Calculated properties

## reconstructed a-SiO2 surface with OH, further modified with 4.1 HCl per nm², recoil ejection of SiCl2 from the surface, outward normal recoil of the entire SiCl2 group, E = 24.4 eV (2 Si-O bonds to the substrate, Si depth 2.29 Å from the topmost atom), 1.45 nm² lateral cell, 0 K, 1 trajectory, ejected fragment = kicked atoms + ligands carried along − any that split off
r²SCAN molecular dynamics results
remark: a learned potential made the glass
inward force on the departing fragment at 76.45 fs: -3.02 eV/Å
inward force on the departing fragment at 91.45 fs: 2.77 eV/Å
inward force on the departing fragment at 107.95 fs: -0.60 eV/Å